Q: What does PBEsol+DMFT give for L12 Pd3Cr (under uniaxial strain of -0.5% in the [001] direction)?
A: The largest paramagnetic-state d-shell local moment at long times is 4.282 Bohr magnetons and the largest instantaneous d-electron local moment is 4.379 Bohr magnetons.

Q: What does PBEsol+DMFT give for tetragonal Ni2VZrGe4 [#99] (at the lattice parameters of ZrTiNi2Ge4)?
A: The largest paramagnetic-state d-shell local moment at long times is 0.644 Bohr magnetons, the largest instantaneous d-electron local moment is 2.035 Bohr magnetons and the quasiparticle mass enhancement factor m*/m_b is 1.412.

Q: What does PBEsol+DMFT give for cubic Al4Cr [#229]?
A: The largest paramagnetic-state d-shell local moment at long times is 0.053 Bohr magnetons, the largest instantaneous d-electron local moment is 1.894 Bohr magnetons and the quasiparticle mass enhancement factor m*/m_b is 1.184.

Task: estimate the PBEsol+DMFT result for monoclinic Ni3Ru2 [#12].
Answer: largest paramagnetic-state d-shell local moment at long times 0.298 Bohr magnetons, largest instantaneous d-electron local moment 1.581 Bohr magnetons and quasiparticle mass enhancement factor m*/m_b 1.764

Q: What does PBEsol+DMFT give for cubic AlCuNiZr [#216]?
A: The largest paramagnetic-state d-shell local moment at long times is 0.059 Bohr magnetons, the largest instantaneous d-electron local moment is 1.013 Bohr magnetons and the quasiparticle mass enhancement factor m*/m_b is 1.133.

Q: What does PBEsol+DMFT give for tetragonal RuW2 [#123]?
A: The largest paramagnetic-state d-shell local moment at long times is 0.213 Bohr magnetons, the largest instantaneous d-electron local moment is 1.548 Bohr magnetons and the quasiparticle mass enhancement factor m*/m_b is 1.128.

Task: estimate the PBEsol+DMFT result for tetragonal SnPt2Rh [#123] (under uniaxial strain of -2.4% in the [110] direction).
Answer: largest paramagnetic-state d-shell local moment at long times 0.123 Bohr magnetons, largest instantaneous d-electron local moment 1.200 Bohr magnetons and quasiparticle mass enhancement factor m*/m_b 1.105

Task: estimate the PBEsol+DMFT result for Ta2FeCoCu4 [Cmmm].
Answer: largest paramagnetic-state d-shell local moment at long times 0.141 Bohr magnetons, largest instantaneous d-electron local moment 1.727 Bohr magnetons and quasiparticle mass enhancement factor m*/m_b 1.095

Task: estimate the PBEsol+DMFT result for tetragonal In3Ti [#139].
Answer: largest paramagnetic-state d-shell local moment at long times 0.255 Bohr magnetons, largest instantaneous d-electron local moment 1.723 Bohr magnetons and quasiparticle mass enhancement factor m*/m_b 1.231

Q: What does PBEsol+DMFT give for tetragonal RuNi [#123]?
A: The largest paramagnetic-state d-shell local moment at long times is 0.212 Bohr magnetons, the largest instantaneous d-electron local moment is 1.584 Bohr magnetons and the quasiparticle mass enhancement factor m*/m_b is 1.389.

Q: What does PBEsol+DMFT give for orthorhombic Pd2HfMg [#65]?
A: The largest paramagnetic-state d-shell local moment at long times is 0.015 Bohr magnetons, the largest instantaneous d-electron local moment is 0.705 Bohr magnetons and the quasiparticle mass enhancement factor m*/m_b is 1.008.

Task: estimate the PBEsol+DMFT result for orthorhombic HgTi [#51].
Answer: largest paramagnetic-state d-shell local moment at long times 0.728 Bohr magnetons, largest instantaneous d-electron local moment 1.847 Bohr magnetons and quasiparticle mass enhancement factor m*/m_b 1.800

Q: What does PBEsol+DMFT give for tetragonal Ga2Co2LaB [#123]?
A: The largest paramagnetic-state d-shell local moment at long times is 0.383 Bohr magnetons, the largest instantaneous d-electron local moment is 1.446 Bohr magnetons and the quasiparticle mass enhancement factor m*/m_b is 1.549.

Task: estimate the PBEsol+DMFT result for YRuIr [Imma] (+1.5% biaxial strain in the (001) plane).
Answer: largest paramagnetic-state d-shell local moment at long times 0.216 Bohr magnetons, largest instantaneous d-electron local moment 1.576 Bohr magnetons and quasiparticle mass enhancement factor m*/m_b 1.151

Task: estimate the PBEsol+DMFT result for orthorhombic Co2IrNi [#22].
Answer: largest paramagnetic-state d-shell local moment at long times 0.739 Bohr magnetons, largest instantaneous d-electron local moment 1.628 Bohr magnetons and quasiparticle mass enhancement factor m*/m_b 1.884

Task: estimate the PBEsol+DMFT result for Zr2TiAg [P42/mmc].
Answer: largest paramagnetic-state d-shell local moment at long times 0.450 Bohr magnetons, largest instantaneous d-electron local moment 1.710 Bohr magnetons and quasiparticle mass enhancement factor m*/m_b 1.208

Task: estimate the PBEsol+DMFT result for trigonal RuHfI6 [#162] (biaxially strained by -1.5% in the (0001) plane).
Answer: largest paramagnetic-state d-shell local moment at long times 0.000 Bohr magnetons and largest instantaneous d-electron local moment 1.201 Bohr magnetons

Task: estimate the PBEsol+DMFT result for cubic CuRhCoTi [#216].
Answer: largest paramagnetic-state d-shell local moment at long times 0.421 Bohr magnetons, largest instantaneous d-electron local moment 1.571 Bohr magnetons and quasiparticle mass enhancement factor m*/m_b 1.441

Task: estimate the PBEsol+DMFT result for trigonal ZrNbCSn [#164].
Answer: largest paramagnetic-state d-shell local moment at long times 0.090 Bohr magnetons, largest instantaneous d-electron local moment 1.699 Bohr magnetons and quasiparticle mass enhancement factor m*/m_b 1.043

Task: estimate the PBEsol+DMFT result for tetragonal Ni2PtCoN [#123] (remark: not the ground state).
Answer: largest paramagnetic-state d-shell local moment at long times 0.921 Bohr magnetons, largest instantaneous d-electron local moment 1.625 Bohr magnetons and quasiparticle mass enhancement factor m*/m_b 2.081

Task: estimate the PBEsol+DMFT result for trigonal CoSr2BaSi2O8 [#164].
Answer: largest paramagnetic-state d-shell local moment at long times 2.877 Bohr magnetons and largest instantaneous d-electron local moment 2.899 Bohr magnetons

Task: estimate the PBEsol+DMFT result for cubic GaCoHfMg [#216] (at the lattice parameters of MgHfRhGa).
Answer: largest paramagnetic-state d-shell local moment at long times 0.740 Bohr magnetons, largest instantaneous d-electron local moment 1.557 Bohr magnetons and quasiparticle mass enhancement factor m*/m_b 2.187

Q: What does PBEsol+DMFT give for monoclinic V2CoS6 [#12] (at the lattice parameters of MnV2S6)?
A: The largest paramagnetic-state d-shell local moment at long times is 0.313 Bohr magnetons, the largest instantaneous d-electron local moment is 1.783 Bohr magnetons and the quasiparticle mass enhancement factor m*/m_b is 1.360.

Task: estimate the PBEsol+DMFT result for monoclinic VSb4 [#15].
Answer: largest paramagnetic-state d-shell local moment at long times 1.394 Bohr magnetons, largest instantaneous d-electron local moment 2.352 Bohr magnetons and quasiparticle mass enhancement factor m*/m_b 2.646